* surface-fluorinated monoclinic ZrO2(-111) (F coverage: 18.0 atoms/nm²), ligand transfer F* + SiBr4 → Br* + SiFBr3, which hands Br to a top Zr atom (originally bonded to 5 F and 3 O), lateral cell area of 1.33 nm²: HSE06-D3(BJ)//r²SCAN+rVV10 (remark: not checked against measurements; the product has a lower form; the starting site has a lower form; the surface is metastable, as it has a lower form) reaction energy ΔE = E(separated products) − E(separated reactants) 0.60 eV, desorption energy (E_des) of the gas-phase product 0.95 eV
* amorphous In-Ga-Zn oxide (In:Ga:Zn = 5:1:6), Zn atom (neighbours O at 1.92, 2.02 and 2.04 Å; H at 1.63 Å; nearest metal Zn at 2.91 Å; 1.63 Å from the defect) at interstitial H (charge -1; as H on metal; nearest metals Zn at 1.6 Å, Zn at 1.9 Å, In at 2.0 Å, Zn at 2.2 Å and In at 3.4 Å): HSE06 on r²SCAN geometries (remark: such values missed their lab check; a learned potential made the glass; usually not the lowest form at this charge; the sign means little, as η is near 1) C_Q (e²qQ/h) of ⁶⁷Zn 26.2 MHz, quadrupole asymmetry parameter η 0.99
* SiH2Cl2 adsorbed on AlN(0001), with three F for every four top Al atoms, coverage 1.00 per nm², reacted: split into SiH2Cl (on Al and F) and Cl (on Al), 1 Si-Cl bond opened: r²SCAN+rVV10 (remark: not checked against measurements; the slab has an unscreened polarization field; other products may be lower) energy of reactive adsorption from the gas phase, negative for exothermic adsorption -2.06 eV
* (2×1)-reconstructed Ge(100) surface with each dimer atom capped by a single H, etch step (*Ge)2(*GeH)Ge• + CH3F(g) → (*Ge)2(*GeH)GeF + CH3(g) (the dangling bond taking F from CH3F), periodic slab with a lateral area of 1.28 nm²: r²SCAN+rVV10 ZPE(TS) − ZPE(adsorbed reactant) -0.11 eV, zero-point energy difference, transition state minus isolated reactants -0.09 eV, zero-point energy term in the adsorption energy of the pre-reaction complex 0.02 eV, change in zero-point energy from isolated reactants to isolated products -0.19 eV